First-principles data

- TiTa5Pt2 (P-4m2): HSE03 density of states within about 0.4 eV of the Fermi level 0.666 states/eV per atom
- CeCuOS (P4/nmm, no. 129): SOGGA net magnetic moment 0.24 μB per atom
- Co3Fe2Ni2(11-20) slab (R3m, no. 160), 3.7 Å film: optPBE-vdW density of states within about 0.2 eV of the Fermi level 1.266 states/eV per atom, spin polarisation near the Fermi level -77.57 %, largest spin moment on one atom 2.924 μB
- B4Fe5Ni3 (Amm2, no. 38), neutral V_Fe defect (site 4 of 4), 36-atom cell, from the pure elements: PET-OMat-S (machine-learned potential) formation energy 1.88 eV
- ScTaGa (P4/nmm), (001) surface, 14.9 Å film: rev-vdW-DF2 (remark: doubtful: it includes the strain energy of another functional's geometry) surface energy 1.10 J/m²
- In6Al7 (R-3m), (10-11) surface, 9.5 Å film: r2SCAN meta-GGA density of states within about 0.2 eV of the Fermi level 0.387 states/eV per atom
- Ta3Nb4N7 (I4/mmm), Bi substituting for Nb (site 1 of 2), 25% Bi: r²SCAN-L density of states within about 0.4 eV of the Fermi level 0.410 states/eV per atom
- MnS2 (P63mc), sheet, 1 layer: DFT-LDA work function 5.97 eV
- B2C2Mg (Pnnm, no. 58), neutral V_C defect, 60-atom cell, from the pure elements: r2SCAN meta-GGA formation energy 4.76 eV
- MnTe8Ti (P422, no. 89): GGA-PBEsol density of states within about 0.4 eV of the Fermi level 0.509 states/eV per atom, spin polarisation near the Fermi level 26.33 %, shear modulus (Hill average) 12.72 GPa, Young's modulus (Hill average) 33.82 GPa, highest zone-centre vibration of the computed cell 241.3 cm⁻¹, largest spin moment on one atom 2.687 μB
- Y5SnS4 (I4/m), (100) surface, 13.3 Å film: r2SCAN meta-GGA surface energy 0.85 J/m²
- CuGaZr (Pnma, no. 62): MACE-MPA-0 (machine-learned potential) shear modulus (Hill average) 57.97 GPa, Young's modulus (Hill average) 148.3 GPa, Poisson's ratio (Hill average) 0.279, longitudinal speed of sound in a polycrystal 5.047 km/s, transverse speed of sound in a polycrystal 2.794 km/s, elastic Debye temperature 362.3 K
- CuS8Sc5 (F-43m, no. 216): B1WC calculated band gap 2.14 eV
- Ba2MgO6S(110) slab (Fm-3m, no. 225), 11.0 Å film: GGA-PBEsol electron affinity 3.78 eV
- PbSSnTe (P21/m, no. 11): r2SCAN meta-GGA calculated band gap 0.67 eV
- CNNb2 (P-6m2, no. 187), neutral V_N defect (site 1 of 2), 48-atom cell, from the pure elements: MACE-MPA-0 (machine-learned potential) formation energy 2.95 eV